Simulation summary

bare β-Si3N4(0001), Zr atom (bonded to 3 N and C, and to 3 N of the surface) of intact adsorbed ZrCp(NMe2)3, coverage 0.67 per nm² by r2SCAN ΔSCF on r2SCAN+rVV10 geometries (remark: not checked against measurements; the surface is metastable, as it has a lower form; partly dissociated, with a bond stretched by over 18%; less sure for a transition metal in a compound) => initial-state part of the Zr 3d5/2 shift (relative to Zr bonded to 3 N and 5 C in gaseous ZrCp(NMe2)3) 3.05 eV
hydroxylated m-ZrO<sub>2</sub>(001) slab with 7.5 bridge-bonded OH per nm² of surface, surface Zr atom (bonded to 6 O, and to O of the adsorbate; 1.1 Å below the adsorbate-free surface's top heavy atom) beside the adsorbed product of the step O-Hf(C5H5)(NMe2)2* + H2O → O-Hf(C5H5)(NMe2)(OH)* + HNMe2 (earlier: HfCp(NMe2)3 binds at O-H and loses NMe2 as HNMe2), areal coverage of 0.93 per square nanometer by r2SCAN ΔSCF on r2SCAN+rVV10 geometries (remark: its lab check passed, but had no case like this; the product may have lower forms; less sure for a transition metal in a compound) => Zr 3d5/2 XPS shift due to initial-state effects, measured from the substrate's own peak -0.32 eV